Simulation summary

| compound | space group | system | functional | density of states within about 0.4 eV of the Fermi level [states/eV per atom] |
|---|---|---|---|---|
| O6 Sr2 Ta1 Ti1 | P4/mmm | Bi_Sr center, 25% Bi | rVV10 | 0.358 |